Simulation summary

formula & symmetry & case & functional & remark & result \\
\hline
V_N near the Al$_{2}$SiO$_{5}$/GaN(0001) interface & - & 3.5 Å into the GaN from interface 2, the N face, (000-1), of GaN against Al2SiO5, at a site bonded to 4 Ga & HSE06 & one site in one model; not converged with the cell's size; an unsure charge correction; this method missed its lab check & transition level above valence band of GaN (+3/+1) 1.27 eV; transition level below conduction band of GaN (+3/+1) 1.94 eV; transition level above valence band of amorphous Al2SiO5 (+3/+1) 2.22 eV; transition level below conduction band of amorphous Al2SiO5 (+3/+1) 3.50 eV \\
the reaction Ti(N(CH3)2)3(Cp)* → Ti(cyclo[CCHCHCHCH])(N(CH3)2)3* + H* on Si/Ti-terminated C54-TiSi2(131) (axes a < b < c) & - & - & rev-vdW-DF2 & the barrier may be too low, as DFT didn't follow the whole path & C-H distance in the transition state (breaking bond) 1.55 Å; magnitude of the transition state's imaginary frequency (rigid slab) 489 cm-1; net Bader charge on the adsorbate in the transition state -0.81 e; zero-point correction to the forward barrier -0.12 eV \\
reaction HCl* → Cl* + H* on Si-terminated MnP-type RhSi(011) (axes b < a < c) precovered with 8.8 Cl per nm² & - & 1.58 nm² cell & rev-vdW-DF2 & this method missed its lab check on clean surfaces' barriers; the saddle has no imaginary mode on a rigid slab & activation barrier from the adsorbed reactant 0.45 eV; reverse activation barrier from the separately adsorbed products 1.05 eV \\
reaction CoCp2* → Co(cyclo[CCHCHCHCH])(Cp)* + H* on Co/Si-terminated CoSi(100) precovered with 6.4 Cl per nm² & - & 1.56 nm² cell & harmonic transition-state theory on optB88-vdW//rev-vdW-DF2 & the same calculation in rev-vdW-DF2 missed its lab check on clean surfaces' barriers; any barrier to entering the layer is left out; may be too fast, as any rise to the separated fragments isn't counted & log10 of the reaction probability per collision from the gas (300 °C, if the layer doesn't block it) 0.0 \\
Al1 Ru1 & #221 & Sc impurity, rich limits set by the pure elements or spontaneous vacancies, ignoring other compounds & PBEsol on r²SCAN geometries & the same calculation in r2SCAN missed its lab check; this route is in doubt & equilibrium activation energy of diffusion by Ru vacancies, from its most stable site (Ru-rich) 5.20 eV; equilibrium activation energy of diffusion by Al vacancies, from its most stable site (Ru-rich) 5.74 eV; equilibrium activation energy of diffusion by Ru vacancies, from its most stable site (Al-rich) 2.64 eV; equilibrium activation energy of diffusion by Al vacancies, from its most stable site (Al-rich) 8.20 eV \\
GaP (F-43m) at a substitutional C doping level of 3.9×10²⁰ cm⁻³ (Ga-site dopant fraction x = 1.56%) & - & periodic array of neutral dopants, at the undoped r2SCAN lattice, no spin-orbit coupling & r²SCAN & not checked against measurements; one dopant per cell can't show mixed charge states & number of free carriers per dopant in the host's bands 0.00 \\
shorted capacitor of wurtzite Al0.67Sc0.33N (0001) on Pt(111) and under Zr-ended ZrN(111) & - & 8 cation planes thick, ordered alloy with zigzag chains of the rarer cation, fcc Pt and rock-salt ZrN strained to fit the film, abrupt single-domain model, polarized toward the top interface & TASK on r²SCAN+rVV10 geometries & the same calculation in HSE06 missed its lab check & electron barrier (interface that the polarization points away from) 2.15 eV; electron barrier (interface that the polarization points toward) 0.69 eV; hole barrier (interface that the polarization points away from) 1.50 eV; hole barrier (interface that the polarization points toward) 2.95 eV \\
wurtzite AlN & - & B$_{\mathrm{Al}}$-S$_{\mathrm{N}}$ associate, in its lowest form at each charge & DD-r²SCAN & not checked against measurements & relaxation volume (charge -1, Fermi level at the valence band top) 7.1 Å³; relaxation volume (charge -1, Fermi level at the conduction band bottom) 0.1 Å³; slope of the formation energy with tensile biaxial strain in the (001) plane (charge -1, Fermi level at the valence band top) -232 meV/%; slope of the formation energy with tensile strain under uniaxial stress along [100] (charge -1, Fermi level at the valence band top, minimum over orientations) -124 meV/%; slope of the formation energy with tensile strain under uniaxial stress along [100] (charge -1, Fermi level at the valence band top, maximum over orientations) 1 meV/% \\
non-crystalline In–Ga–Zn oxide with [In]:[Ga]:[Zn] = 1:1:2 & - & 90 O atoms, defect-free, quenched sample 8 & HSE06 on r²SCAN geometries & such values missed their lab check; a learned potential made the glass & mean size of the quadrupole coupling C_Q of ¹⁷O (over all) 3.64 MHz; mean size of the quadrupole coupling C_Q of ¹⁷O (over the 39 bonded to 3 metals) 4.80 MHz; mean size of the quadrupole coupling C_Q of ¹⁷O (over the 51 bonded to 4 metals) 2.76 MHz \\
Al(CH$_{3}$)$_{2}$Cl(ads) → Al(CH$_{3}$)$_{2}$(ads) + Cl(ads) over Cl-precovered (6.6 per nm²) Al/Co-terminated CoAl(110) & - & 0.91 nm² cell & RPBE//rev-vdW-DF2 & the program warned about an electronic state; the layer rearranges into a higher form than its reference, and a lower one may exist; any barrier to entering the layer is left out; no saddle, and the path may rise further & energy of the proposed path's top relative to the gas-phase reactant 1.69 eV \\
an N dangling bond (backed by two Si) with added F near the interface of Si3N4 on the polar faces of GaN & - & 1.8 Å into the amorphous Si3N4 from interface 2, the N face, (000-1), of GaN against Si3N4 & TASK & one site in one model; a lower structure may be missing; the passivant doesn't stay bonded at the defect; the defect moves or rebonds away from this site; the same calculation in HSE06 missed its lab check & transition level above valence band of GaN (-1/-2) 1.37 eV \\
P-doped wurtzite AlN (4.17% anion substitution) & - & stress-free, Al48P2N46 cell, uniform polarization reversal through the layered hexagonal structure & r²SCAN & the same calculation in r2SCAN+rVV10 missed its lab check; real films switch at far lower fields & intrinsic coercive field from the path's steepest slope (forward) 37.4 MV/cm; intrinsic coercive field from the path's steepest slope (backward) 37.4 MV/cm \\